| formula | symmetry | case | functional | remark | result |
|---|---|---|---|---|---|
| SrAuP | I-4m2, #119 | - | HSE06 | - | density of states within about 0.4 eV of the Fermi energy 0.113 states/eV per atom |
| Cu3Au-type PtCu3 | - | - | AM05 | - | density of states within about 0.4 eV of the Fermi energy 0.475 states/eV per atom |
| Y2FeAg | P4/mmm | - | r2SCAN+SOC | - | density of states within about 0.4 eV of the Fermi energy 0.876 states/eV per atom; highest spin magnetic moment among all atomic sites 2.020 μB; magnitude of the largest atomic orbital magnetic moment 0.048 μB |
| CsCl-type IrAl | - | - | AM05 | doubtful: the average over energy may be far from the value at the Fermi level itself, and can even change the other way | density of states within about 0.4 eV of the Fermi energy 0.365 states/eV per atom |
| ZrTiTe4 | P2/m, #10 | - | r2SCAN+D3(BJ) | - | density of states within about 0.4 eV of the Fermi energy 0.389 states/eV per atom |
| Ti3Ag3Pt2 | R-3m, #166 | m/n superlattice, m = 1, n = 1 | LDA | - | density of states within about 0.4 eV of the Fermi energy 1.115 states/eV per atom |
| TiNbBi | P4/nmm, #129 | - | WC | doubtful: the average over energy may be far from the value at the Fermi level itself, and can even change the other way | density of states within about 0.4 eV of the Fermi energy 0.733 states/eV per atom |
| NbSeS | R3m | 2 + 2 superlattice | r2SCAN+rVV10 | - | density of states within about 0.4 eV of the Fermi energy 0.702 states/eV per atom |
| Cu3AsS4 | P-43m, #215 | - | mTASK | - | density of states within about 0.4 eV of the Fermi energy 0.276 states/eV per atom |
| Ti4GaCuZn6 | P2/m | 1 + 1 superlattice | HSE06 | - | density of states within about 0.4 eV of the Fermi energy 0.338 states/eV per atom; spin polarisation near the Fermi level 6.74 %; highest spin magnetic moment among all atomic sites 1.275 μB |
| SrPtSnSiGe | P4mm, #99 | m/n superlattice, m = 1, n = 1 | HLE17 | - | density of states within about 0.4 eV of the Fermi energy 0.314 states/eV per atom |
| Au | P6/mmm, #191 | - | r2SCAN-L | - | density of states within about 0.4 eV of the Fermi energy 0.276 states/eV per atom |
| Ba2CaIn2Sb4 | C2/m, #12 | - | TPSS | - | density of states within about 0.4 eV of the Fermi energy 0.228 states/eV per atom |
| TiRhNi4 | F-43m, #216 | - | HISS | - | density of states within about 0.4 eV of the Fermi energy 0.563 states/eV per atom |
| CaRhSi | P4/nmm, #129 | - | PBEsol | - | density of states within about 0.4 eV of the Fermi energy 0.507 states/eV per atom |
| SrPt3B | P4mm, #99 | - | LDA | - | density of states within about 0.4 eV of the Fermi energy 0.369 states/eV per atom |